Calculations on an In atom (bonded to 5 O; 3.67 Å from the defect) at interstitial H (charge -1; as H on metal; nearest metals Ga at 1.6 Å, Ga at 1.8 Å, Ga at 2.6 Å, Zn at 2.7 Å and Zn at 3.4 Å) in low-density a-InGaZnO4 model with ρ = 5.24 g·cm⁻³ with HSE06 on r²SCAN geometries (remark: such values missed their lab check, which had only other elements; a learned potential made the glass; usually not the lowest form at this charge) yield an indium-115 quadrupolar coupling C_Q of -310 MHz.